We ran PBEsol on Zr4CdSiC2 (P-6m2) (on the lattice of Zr4InSiC2) and found that its mean nearest-neighbor separation is 2.459 angstrom and its average nearest-neighbor distance at the 12-coordinate Cd site is 3.230 angstrom.
We ran r²SCAN on Mn2FeHf3Sb6 (P-31m) and found that its N(E) within ~0.4 eV of E_F is 0.443 states/eV per atom, its degree of spin polarisation around E_F is -13.49 %, its highest phonon frequency at q = 0 for the cell used in the calculation is 200.1 cm^-1, its highest spin magnetic moment among all atomic sites is 4.074 Bohr magnetons and its excess enthalpy over a mechanical mixture of P-3m1 MnHfSb2 and P-3m1 FeHfSb2 is -13.56 meV atom⁻¹.
We ran PBEsol on Ga5InP3Sb3 (P3m1) (-1% biaxial strain in the (11-20) plane) and found that its lowest optical phonon frequency at Γ (imaginary shown as negative) is 23.36 cm^-1.
We ran LDA on Ge2As2Te5 (P-3m1) (-2.25% uniaxial strain along [11-20]) and found that its atomic volume is 26.2 A^3/atom.
We ran SevenNet-0 (machine-learned potential) on AgLaAs (P-6m2) and found that its incompressibility is 74 GPa.
We ran PBEsol on SnZnMg (F-43m) and found that its θ_D from elastic constants is 258.7 K.
We ran PBEsol on Rh2Zr (P6_3/mmc) and found that its lowest optical phonon frequency at Γ (imaginary shown as negative) is 76.43 cm^-1, its phonon contribution to the basal-plane electrical resistivity at 300 K is 36.15 μΩ·cm, its phonon-induced electrical resistivity in the c direction at 300 K is 17.81 μΩ·cm, its dimensionless electron–phonon coupling λ_el-ph is 0.292 and its average distance an electron travels between collisions at 300 K is 6.923 nm.
We ran r²SCAN on SrAuZnGa (R3m) and found that its atomic volume is 23.6 A^3/atom.